DFT results

BaSr6Ir (space group No. 15) / r2SCAN meta-GGA / closest Sr–Ir contact distance 2.92 angstrom / closest Ba–Sr contact distance 4.39 angstrom
C12H33F12N6NaO12Si2 (space group No. 2) / r2SCAN+rVV10 / closest N–H contact distance 1.02 angstrom / closest O–H contact distance 1.07 angstrom / closest C–H contact distance 1.08 angstrom / closest C–O contact distance 1.22 angstrom / closest Si–F contact distance 1.68 angstrom / closest Na–F contact distance 2.18 angstrom
Hf3VP4 (space group P3m1) / r2SCAN meta-GGA / closest V–P contact distance 2.41 angstrom / closest Hf–P contact distance 2.56 angstrom
Y3IrC4 (space group No. 12) / r2SCAN meta-GGA / shortest C–C distance 1.34 angstrom / closest Ir–C contact distance 1.95 angstrom / closest Y–C contact distance 2.38 angstrom